Calculated properties

* AuAlO2 (R-3m), (11-20) surface, 8.7 Å film: PBEsol CBM depth below vacuum 3.96 eV
* monoclinic SnGe2SiO8 (#5): SevenNet-0 (machine-learned potential) bulk elastic modulus 16 GPa
* Ag2BrI (R3m): HSE06@PBE theoretical direct band gap 2.113 eV
* aluminium nitride (AlN), (10-10) face, 16.2 Å film: PBEsol+D3 theoretical direct band gap 2.920 eV [experiment: bulk AlN (hexagonal, P63mc): band gap = 6.0 eV]
* cubic CuAu3 (#221), (111) face, 6.9 Å film: PBEsol surface energy 1.10 J m-2
* HfNiSi (F-43m), (110) surface, 4.0 Å film: RPBE VBM depth below vacuum 3.73 eV
* trigonal CSi2 (#164), (10-10) face, 5.5 Å film: PBEsol E_vac − EF 4.77 eV
* trigonal RuCo2 (#164), (0001) face, 12.2 Å film: PBEsol (remark: not the ground state) maximum site-projected spin moment 1.485 μB
* clinoenstatite-type magnesium metagermanate, (001) face, 5.1 Å film: PET-MAD-S 1.6 (machine-learned potential) surface energy 1.29 J m-2
* WSiC2 (P3m1), (11-20) surface, 6.2 Å film: PBEsol mean distance to the closest neighbouring atom 1.877 Å, slab thickness d between the centres of the outermost atoms 5.024 Å, minimum interatomic distance 1.769 Å
* orthorhombic boron nitride (BN) (#42), isolated sheet, 3 layers: GLLB-SC theoretical E_gap 6.61 eV [experiment: BN (hexagonal, P63/mmc): band gap = 5.9 eV (monolayer, 298 K, approximate value)]
* elemental rhodium (Rh), neutral oxygen interstitial defect (O_i), 27-atom cell, from the pure elements: r2SCAN formation enthalpy 1.60 eV